Crystal & Case & Functional & Remark & Initial-state O 1s binding energy relative to the average for oxygen in the defect-free film [eV] & O 1s BE shift (initial state only, same atom, defective minus pristine) [eV] \\
\hline
a-In-Zn-O (cation ratio In:Zn = 5:1) & O atom (neighbours In at 2.05 Å (which has 4 O), In at 2.06 Å (6 O), In at 2.07 Å (6 O); 2.53 Å from the defect) at interstitial H (charge -1; as H on metal; nearest metals Zn at 1.6 Å, In at 1.9 Å, In at 2.9 Å, Zn at 3.1 Å and In at 3.5 Å) & r²SCAN & not checked against measurements; a learned potential made the glass; usually not the lowest form at this charge; without the cell's charged background, about 0.2 eV higher per unit of positive charge; with the core hole its sign may differ & -0.59 & -0.72 \\